First-principles data

Si(100)-(2×1), with one F on each dimer atom, recoil ejection of F from the surface, kick 50° from the outward normal at a random open azimuth to the F atom, which has 1 F-Si bond to the surface and is outermost, 1.18 nm² cell at 0 K
functional: DFT-r2SCAN
remark: on a coarse k-mesh that may miss the band edges
calculated band gap of the slab (before the kick): 1.44 eV